First-principles data

At the PBEsol+DMFT level, kusachiite (bismuth cuprate) (remark: not the ground state) shows a largest lasting magnetic moment of any d shell in the paramagnetic regime of 0.813 μ_B and a maximum equal-time d-shell moment of 0.929 μ_B.
At the PBEsol+DMFT level, AlPtTiLi (F-43m) shows a largest lasting magnetic moment of any d shell in the paramagnetic regime of 0.000 μ_B and a maximum equal-time d-shell moment of 1.625 μ_B.